According to DFT-r2SCAN, tetragonal Pb<sub>2</sub>BeSi<sub>2</sub>O<sub>7</sub> (#136) has an ε<sub>elec</sub> from r2SCAN of 3.88.

According to r2SCAN+U, orthorhombic CrNbMo<sub>2</sub>O<sub>10</sub> (#26) has a Gibbs free energy of OH adsorption of 1.15 eV, an overpotential for water oxidation to O₂ of 0.51 V and a Gibbs free energy change for converting adsorbed OH to adsorbed O of 1.09 eV.

At the DFT-r2SCAN level, ZnSnP2 (Cm) shows a V/N of 22.6 Å3/atom.

According to DFT-r2SCAN, monoclinic ZnBeSnGeN<sub>4</sub> (#7) has a total magnetic moment per atom of 0.00 μB/atom.

According to DFT-r2SCAN, tetragonal CaCdGe<sub>2</sub>N<sub>4</sub> (#82) has a ρ of 5.52 g/cm3 and an E<sub>compound</sub> − E<sub>competing</sub> phases of 16 meV per atom.

According to revTPSS, tetragonal TaGeSb (#129) has a V/N of 18.8 Å3/atom.

According to r2SCAN+rVV10, the (112) facet of tetragonal AcSi<sub>2</sub> (#141) has a work function φ of 3.50 eV.

According to RPBE, the (001) surface of Mn2Rh3AgIn2 (Pmmn) (slab: large) has an adsorption energy of atomic oxygen at the GGA-RPBE level of 0.76 eV, a CO adsorption energy (RPBE) of -0.75 eV and a RPBE adsorption energy of O relative to that of CO of 1.51 eV.